First-principles data

compound, symmetry, case, functional, result
CsLiH4SO5, #8, (001) in-plane biaxial strain of -3%, DFT-PBE, largest Li–ligand distance in the first coordination shell 1.976 Å; out-of-plane strain normal to (001) 3.087 %
Li4MgGeO4, #12, external pressure of 7.5 GPa, DFT-PBEsol, largest Li–ligand distance in the first coordination shell 2.120 Å; relative change in volume ΔV/V_0 -7.218 %
Li2CoRhO4 (lithium cobalt rhodium oxide), #12, (100) in-plane biaxial strain of -1%, DFT-PBE, largest Li–ligand distance in the first coordination shell 2.257 Å; out-of-plane strain normal to (100) 0.712 %
NaLiMg2F6 (sodium lithium magnesium fluoride), #38, (100) in-plane biaxial strain of +2%, DFT (r2SCAN), largest Li–ligand distance in the first coordination shell 1.976 Å
Li-Ag compound LiAg2, #10, under uniaxial strain of +0.5% in the [010] direction, DFT (LDA), largest Li–ligand distance in the first coordination shell 3.120 Å; mean strain normal to the load axis -0.259 %
Ag3LiS2 (silver lithium sulfide), #72, under uniaxial strain of +1.5% in the [100] direction, DFT-PBEsol, largest Li–ligand distance in the first coordination shell 2.420 Å
LiCaN (lithium calcium nitride), #62, (001) in-plane biaxial strain of -2%, DFT-PBEsol, largest Li–ligand distance in the first coordination shell 2.125 Å; out-of-plane strain normal to (001) 1.536 %
Li5HfP3 (lithium hafnium phosphide), #15, (001) in-plane biaxial strain of -0.8%, DFT-PBE, largest Li–ligand distance in the first coordination shell 3.118 Å; out-of-plane strain normal to (001) 0.468 %
Li3SbNi2O6, #15, (100) in-plane biaxial strain of +1.5%, DFT-PBE, largest Li–ligand distance in the first coordination shell 2.281 Å; out-of-plane strain normal to (100) -0.828 %
Li2ScTaS4, P2/m, +3% uniaxial strain along [010], DFT-PBE, largest Li–ligand distance in the first coordination shell 2.636 Å; mean strain normal to the load axis -0.611 %
RbLiTa2O6 (rubidium lithium tantalum oxide), #25, under uniaxial strain of +1% in the [100] direction, DFT-PBEsol, largest Li–ligand distance in the first coordination shell 2.092 Å; mean strain normal to the load axis -0.213 %
Li2P3 (lithium phosphide), #12, external pressure of 6 GPa, PBE+D3(BJ), largest Li–ligand distance in the first coordination shell 2.461 Å; relative change in volume ΔV/V_0 -10.36 %